Measurements on YC2 (I4/mmm) find a = 3.661, c = 6.173 Å (CaC2 type) and a density of 4.53 g/cm³ (tetragonal, theoretical).
Q: What does DFT-PBEsol give for tetragonal yttrium dicarbide?
A: The lattice constant a is 3.624 Å, the lattice constant c is 6.149 Å, the density is 4.643 g/cm³, the mean distance to the nearest neighbour is 1.676 Å and the mean distance from Y to its 10 nearest neighbours is 2.600 Å.

Q: What does DFT (LDA) give for Rb2ZrI3Br3 [#160] (1/1 SL) (remark: doubtful)?
A: The mean electron mass is 0.82 m_e.

Q: What does v2-sregTM give for NbVFe [Pmmn] (2 + 2 superlattice)?
A: The calculated band gap is 0.00 eV.

Q: What does r²SCAN+D3(BJ) give for HfTiS4 [#164] (2/2 SL)?
A: The volume is 20.8 Å³/atom.